Calculated properties

Ba$_{2}$Pt$_{4}$AgGa$_{3}$ (space group P-4m2, tetragonal)
functional: DFT (r2SCAN)
elastic modulus c$_{11}$: 128 GPa
elastic modulus c$_{12}$: 63.1 GPa
elastic modulus c$_{13}$: 85.9 GPa
elastic modulus c$_{33}$: 133 GPa
elastic modulus c$_{44}$: 24.1 GPa
elastic modulus c$_{66}$: 4.1 GPa

Fe2P2O7 (space group P21/c)
functional: r²SCAN+U
effective mass of conduction electrons along a direction inclined 25° to the reciprocal lattice vector a*: 10 m_0
m$_{e}$* at 25° from c: 20 m_0